Q: What does r²SCAN-D4//ωB97X-D3(BJ) give for the gas-phase DEA reaction WOI + e⁻ → WO + I⁻ (remark: not checked against measurements; a ground state's spin is unsure)?
A: The minimum energy thermochemically required for the reaction at 0 K is 0.57 eV.

Q: What does r²SCAN-D4//ωB97X-D3(BJ) give for the gas-phase dissociative electron attachment e⁻ + ZrMe(OMe) → ZrMe + OCH3⁻ (remark: not checked against measurements; a ground state's spin is unsure)?
A: The minimum energy thermochemically required for the reaction at 0 K is 3.52 eV.

Q: What does PBE0-D3(BJ)//ωB97X-D3(BJ) give for dissociative electron attachment to gas-phase Ru(OH)2 producing Ru(OH)⁻ and OH (remark: not checked against measurements; a ground state's spin is unsure)?
A: The minimum energy thermochemically required for the reaction at 0 K is 3.05 eV.

Q: What does ωB97M-V//ωB97X-D3(BJ) give for the gas-phase ion-pair formation e⁻ + WCp(CO)2(NO) → W(CO)2(NO)⁺ + Cp⁻ + e⁻ (remark: not checked against measurements)?
A: The minimum energy thermochemically required for the reaction at 0 K is 10.84 eV.

Q: What does PBE0-D3(BJ)//ωB97X-D3(BJ) give for dissociative electron attachment to gas-phase Co(CO)(NO)(N2) producing Co(CO)(N2)⁻ and NO (remark: not checked against measurements)?
A: The minimum energy thermochemically required for the reaction at 0 K is 0.99 eV.

Task: estimate the r²SCAN-D4//ωB97X-D3(BJ) result for the gas-phase ion-pair formation e⁻ + TaCl5(NHMe2) → TaCl4(NHMe2)⁺ + Cl⁻ + e⁻ (remark: not checked against measurements).
Answer: minimum energy thermochemically required for the reaction at 0 K 6.68 eV

Task: estimate the B2GP-PLYP-D3(BJ)//ωB97X-D3(BJ) result for the electron-induced dipolar dissociation of gaseous WH2Cl3 into Cl⁻ and WH2Cl2⁺ (remark: not checked against measurements; a structure keeps a stray imaginary mode).
Answer: minimum energy thermochemically required for the reaction at 0 K 8.21 eV

Task: estimate the r²SCAN-D4//ωB97X-D3(BJ) result for the gas-phase DEA reaction GaCl2(NSi2H6) + e⁻ → GaCl(NSi2H6) + Cl⁻ (remark: not checked against measurements).
Answer: minimum energy thermochemically required for the reaction at 0 K 0.64 eV

Task: estimate the PBE0-D3(BJ)//ωB97X-D3(BJ) result for the gas-phase electron-impact dissociative ionization e + BH2(NH2) → BH(NH2)⁺ + H + 2e (remark: not checked against measurements).
Answer: minimum energy thermochemically required for the reaction at 0 K 11.38 eV

Q: What does r²SCAN-D4//ωB97X-D3(BJ) give for the gas-phase electron-impact dissociative ionization e + IrBr(CO) → Ir(CO)⁺ + Br + 2e (remark: not checked against measurements)?
A: The minimum energy thermochemically required for the reaction at 0 K is 11.73 eV.

Task: estimate the r²SCAN-D4//ωB97X-D3(BJ) result for the gas-phase DEA reaction SiHBrI2 + e⁻ → SiHI2 + Br⁻ (remark: not checked against measurements).
Answer: minimum energy thermochemically required for the reaction at 0 K 0.32 eV

Q: What does r²SCAN-D4//ωB97X-D3(BJ) give for the gas-phase electron-impact dissociative ionization e + Sn(O)H → SnH⁺ + O + 2e (remark: not checked against measurements)?
A: The minimum energy thermochemically required for the reaction at 0 K is 11.31 eV.